{"compound": "diamond cubic Si", "system": "complex formed by a substitutional boron dopant and a substitutional zinc dopant, energetically preferred configuration in each charge state", "method": "r²SCAN", "remark": "the pair may not be bound", "lowest principal value of the elastic dipole (positive if it expands the crystal) (charge -2, Fermi level at the valence band top) [eV]": -11.4, "middle principal value of the elastic dipole (positive if it expands the crystal) (charge -2, Fermi level at the valence band top) [eV]": -6.9, "highest principal value of the elastic dipole (positive if it expands the crystal) (charge -2, Fermi level at the valence band top) [eV]": -6.9}
{"compound": "3C-SiC", "space_group": "F-43m", "system": "B on C's site, in its lowest form at each charge", "method": "HSE", "remark": "the spin is unsure; not checked against measurements", "lowest principal value of the elastic dipole (positive if it expands the crystal) (charge +1, Fermi level at the valence band top) [eV]": 3.8, "middle principal value of the elastic dipole (positive if it expands the crystal) (charge +1, Fermi level at the valence band top) [eV]": 3.8, "highest principal value of the elastic dipole (positive if it expands the crystal) (charge +1, Fermi level at the valence band top) [eV]": 12.8}
{"compound": "monoclinic Ga2O3", "system": "complex formed by nitrogen on the oxygen site and titanium on the gallium site, energetically preferred configuration in each charge state", "method": "HSE", "remark": "not checked against measurements", "lowest principal value of the elastic dipole (positive if it expands the crystal) (charge 0) [eV]": 1.8, "middle principal value of the elastic dipole (positive if it expands the crystal) (charge 0) [eV]": 2.9, "highest principal value of the elastic dipole (positive if it expands the crystal) (charge 0) [eV]": 3.1}
{"compound": "monoclinic InGaZnO4", "space_group": "P2/m", "system": "complex formed by silicon on the gallium site and the gallium vacancy, ordered cation sublattice, most stable configuration taken separately for each charge state", "method": "DD-r²SCAN", "remark": "not checked against measurements", "lowest principal value of the elastic dipole (positive if it expands the crystal) (charge -2, Fermi level at the valence band top) [eV]": -3.7, "middle principal value of the elastic dipole (positive if it expands the crystal) (charge -2, Fermi level at the valence band top) [eV]": 3.0, "highest principal value of the elastic dipole (positive if it expands the crystal) (charge -2, Fermi level at the valence band top) [eV]": 8.4}
{"compound": "rutile GeO2", "space_group": "P42/mnm", "system": "As on Ge's site, in its lowest form at each charge", "method": "r²SCAN", "remark": "not checked against measurements", "lowest principal value of the elastic dipole (positive if it expands the crystal) (charge +1, Fermi level at the valence band top) [eV]": -4.0, "middle principal value of the elastic dipole (positive if it expands the crystal) (charge +1, Fermi level at the valence band top) [eV]": -2.1, "highest principal value of the elastic dipole (positive if it expands the crystal) (charge +1, Fermi level at the valence band top) [eV]": 2.6}
{"compound": "α-Al2O3", "system": "arsenic on the oxygen site, energetically preferred configuration in each charge state", "method": "r²SCAN", "remark": "not checked against measurements", "lowest principal value of the elastic dipole (positive if it expands the crystal) (charge -1, Fermi level at the valence band top) [eV]": 23.8, "middle principal value of the elastic dipole (positive if it expands the crystal) (charge -1, Fermi level at the valence band top) [eV]": 38.2, "highest principal value of the elastic dipole (positive if it expands the crystal) (charge -1, Fermi level at the valence band top) [eV]": 47.3}
{"compound": "cubic Y2O3", "system": "nickel on the yttrium site, energetically preferred configuration in each charge state", "method": "HSE", "remark": "not checked against measurements", "lowest principal value of the elastic dipole (positive if it expands the crystal) (charge +1, Fermi level at the valence band top) [eV]": -19.1, "middle principal value of the elastic dipole (positive if it expands the crystal) (charge +1, Fermi level at the valence band top) [eV]": -19.1, "highest principal value of the elastic dipole (positive if it expands the crystal) (charge +1, Fermi level at the valence band top) [eV]": -15.2}
{"compound": "cubic In2O3", "system": "complex formed by hydrogen in an interstitial position and a native oxygen interstitial, energetically preferred configuration in each charge state", "method": "r²SCAN", "remark": "not checked against measurements", "lowest principal value of the elastic dipole (positive if it expands the crystal) (charge +1, Fermi level at the valence band top) [eV]": 9.4, "middle principal value of the elastic dipole (positive if it expands the crystal) (charge +1, Fermi level at the valence band top) [eV]": 11.9, "highest principal value of the elastic dipole (positive if it expands the crystal) (charge +1, Fermi level at the valence band top) [eV]": 15.3}
{"compound": "low quartz (SiO2)", "system": "sodium in an interstitial position, energetically preferred configuration in each charge state", "method": "DD-r²SCAN", "remark": "not checked against measurements", "lowest principal value of the elastic dipole (positive if it expands the crystal) (charge +1, Fermi level at the valence band top) [eV]": 0.4, "middle principal value of the elastic dipole (positive if it expands the crystal) (charge +1, Fermi level at the valence band top) [eV]": 1.1, "highest principal value of the elastic dipole (positive if it expands the crystal) (charge +1, Fermi level at the valence band top) [eV]": 7.7}
{"compound": "m-HfO2", "system": "complex formed by nitrogen on the oxygen site and the oxygen vacancy, energetically preferred configuration in each charge state", "method": "DD-r²SCAN", "remark": "the supercell may bias an open shell's anisotropy; not checked against measurements", "lowest principal value of the elastic dipole (positive if it expands the crystal) (charge 0) [eV]": -1.1, "middle principal value of the elastic dipole (positive if it expands the crystal) (charge 0) [eV]": -0.4, "highest principal value of the elastic dipole (positive if it expands the crystal) (charge 0) [eV]": 1.8}
{"compound": "wurtzite AlN", "space_group": "P63mc", "system": "Ta on Al's site, in its lowest form at each charge", "method": "r²SCAN", "remark": "not checked against measurements", "lowest principal value of the elastic dipole (positive if it expands the crystal) (charge +2, Fermi level at the valence band top) [eV]": 3.9, "middle principal value of the elastic dipole (positive if it expands the crystal) (charge +2, Fermi level at the valence band top) [eV]": 3.9, "highest principal value of the elastic dipole (positive if it expands the crystal) (charge +2, Fermi level at the valence band top) [eV]": 17.0}
{"compound": "wurtzite GaN", "space_group": "P63mc", "system": "complex formed by iron on the gallium site and the gallium vacancy, in the lowest-energy configuration along its migration path", "method": "GGA-PBEsol", "remark": "a rival form or path lies close; the supercell may bias an open shell's anisotropy; not checked against measurements", "lowest principal value of the elastic dipole (positive if it expands the crystal) (charge -3, Fermi level at the valence band top) [eV]": 2.9, "middle principal value of the elastic dipole (positive if it expands the crystal) (charge -3, Fermi level at the valence band top) [eV]": 3.4, "highest principal value of the elastic dipole (positive if it expands the crystal) (charge -3, Fermi level at the valence band top) [eV]": 9.0}
{"compound": "wurtzite ZnO", "space_group": "P63mc", "system": "Ge on Zn's site, in its lowest form at each charge", "method": "r²SCAN", "remark": "not checked against measurements", "lowest principal value of the elastic dipole (positive if it expands the crystal) (charge +2, Fermi level at the valence band top) [eV]": 4.8, "middle principal value of the elastic dipole (positive if it expands the crystal) (charge +2, Fermi level at the valence band top) [eV]": 6.8, "highest principal value of the elastic dipole (positive if it expands the crystal) (charge +2, Fermi level at the valence band top) [eV]": 6.8}
{"compound": "monoclinic ZrO2", "space_group": "P21/c", "system": "Au on Zr's site, in its lowest form at each charge", "method": "DD-r²SCAN", "remark": "not checked against measurements", "lowest principal value of the elastic dipole (positive if it expands the crystal) (charge +1, Fermi level at the valence band top) [eV]": -10.7, "middle principal value of the elastic dipole (positive if it expands the crystal) (charge +1, Fermi level at the valence band top) [eV]": 0.1, "highest principal value of the elastic dipole (positive if it expands the crystal) (charge +1, Fermi level at the valence band top) [eV]": 7.2}
{"compound": "rhombohedral LaAlO3", "system": "nitrogen on the oxygen site, energetically preferred configuration in each charge state", "method": "HSE", "remark": "rough, as the host's stress is far from linear; not checked against measurements", "lowest principal value of the elastic dipole (positive if it expands the crystal) (charge -1, Fermi level at the valence band top) [eV]": 1.3, "middle principal value of the elastic dipole (positive if it expands the crystal) (charge -1, Fermi level at the valence band top) [eV]": 2.5, "highest principal value of the elastic dipole (positive if it expands the crystal) (charge -1, Fermi level at the valence band top) [eV]": 7.1}
{"compound": "anatase TiO2", "system": "nitrogen in an interstitial position, in the lowest-energy configuration along its migration path", "method": "HSE", "remark": "not checked against measurements", "lowest principal value of the elastic dipole (positive if it expands the crystal) (charge +3, Fermi level at the valence band top) [eV]": 15.8, "middle principal value of the elastic dipole (positive if it expands the crystal) (charge +3, Fermi level at the valence band top) [eV]": 18.4, "highest principal value of the elastic dipole (positive if it expands the crystal) (charge +3, Fermi level at the valence band top) [eV]": 21.1}
{"compound": "zinc-blende SiGe", "space_group": "F-43m", "system": "Sb on Si's site next to interstitial F, an ordered alloy, in its lowest form at each charge", "method": "r²SCAN", "remark": "not checked against measurements", "lowest principal value of the elastic dipole (positive if it expands the crystal) (charge 0) [eV]": 8.0, "middle principal value of the elastic dipole (positive if it expands the crystal) (charge 0) [eV]": 10.6, "highest principal value of the elastic dipole (positive if it expands the crystal) (charge 0) [eV]": 11.6}
{"compound": "monoclinic HfZrO4", "space_group": "Pc", "system": "complex formed by aluminum on the hafnium site and the oxygen vacancy, ordered alloy, lowest-energy configuration for each charge state", "method": "r²SCAN", "remark": "not checked against measurements", "lowest principal value of the elastic dipole (positive if it expands the crystal) (charge -1, Fermi level at the valence band top) [eV]": -13.6, "middle principal value of the elastic dipole (positive if it expands the crystal) (charge -1, Fermi level at the valence band top) [eV]": -10.0, "highest principal value of the elastic dipole (positive if it expands the crystal) (charge -1, Fermi level at the valence band top) [eV]": 0.1}
{"compound": "β-Si3N4", "system": "antisite silicon on the nitrogen sublattice, energetically preferred configuration in each charge state", "method": "DD-r²SCAN", "remark": "not checked against measurements", "lowest principal value of the elastic dipole (positive if it expands the crystal) (charge -1, Fermi level at the valence band top) [eV]": 3.7, "middle principal value of the elastic dipole (positive if it expands the crystal) (charge -1, Fermi level at the valence band top) [eV]": 24.2, "highest principal value of the elastic dipole (positive if it expands the crystal) (charge -1, Fermi level at the valence band top) [eV]": 32.7}
{"compound": "cubic diamond (C)", "system": "complex formed by a substitutional nitrogen dopant and a substitutional nitrogen dopant, energetically preferred configuration in each charge state", "method": "DD-r²SCAN", "lowest principal value of the elastic dipole (positive if it expands the crystal) (charge 0) [eV]": -8.5, "middle principal value of the elastic dipole (positive if it expands the crystal) (charge 0) [eV]": -8.5, "highest principal value of the elastic dipole (positive if it expands the crystal) (charge 0) [eV]": 28.7}
{"compound": "zinc-blende GaAs", "system": "complex formed by antisite arsenic on the gallium sublattice and the gallium vacancy, energetically preferred configuration in each charge state", "method": "DD-r²SCAN", "lowest principal value of the elastic dipole (positive if it expands the crystal) (charge -1, Fermi level at the valence band top) [eV]": -7.2, "middle principal value of the elastic dipole (positive if it expands the crystal) (charge -1, Fermi level at the valence band top) [eV]": -6.2, "highest principal value of the elastic dipole (positive if it expands the crystal) (charge -1, Fermi level at the valence band top) [eV]": -5.2}
{"compound": "θ-CuAl2", "space_group": "I4/mcm", "system": "Ga on Al's site", "method": "r²SCAN", "remark": "not checked against measurements", "lowest principal value of the elastic dipole (positive if it expands the crystal) [eV]": 0.2, "middle principal value of the elastic dipole (positive if it expands the crystal) [eV]": 0.5, "highest principal value of the elastic dipole (positive if it expands the crystal) [eV]": 0.6}